DFT results

Crystal, Space group, System, Method, Remark, Result
hexagonal N4Nb2TaV(11-20) surface, P-6m2, 7.2-Å-thick slab, r²SCAN, doubtful: it includes the strain energy of another functional's geometry, E_surf 3.0 J/m²
AgAuCaSr, -, "film with its surfaces parallel to the (110) planes, approx. thickness 8 Å, Hg instead of the outermost Ag", HISS, -, work function 2.9 eV
rhombohedral CsORb, R3m, -, GGA-PBEsol, -, stiffness matrix element C33 3.26 GPa; stiffness matrix element C44 1.14 GPa; ν (Hill average) 0.249
tetragonal Al6CoNi3Ru2, P4mm, "neutral Va(Ni) (next to 8 Al, 1 Co and 5 Ni), 48-atom simulation cell", r2SCAN+rVV10, -, density of states within about 0.4 eV of the Fermi energy 0.412 states/eV per atom